Computed values

NbZrSi2O8 (space group #119), +3% (110) biaxial strain, out-of-plane dimension fixed by PBEsol => density of states within about 0.4 eV of the Fermi level 0.265 states/eV per atom, mean in-plane stress, positive in tension 14.12 GPa